crystal  symmetry  system  method  result
Ir₂CoMn₃Ge₆  #65  -  MACE-MPA-0 (machine-learned potential)  Θ_D (elastic) 370.1 K
Ti2Ag  I4/mmm  (001) surface, 17.8 Å film  PBE+rVV10L  DOS within ~0.2 eV of E_F 1.273 states/eV per atom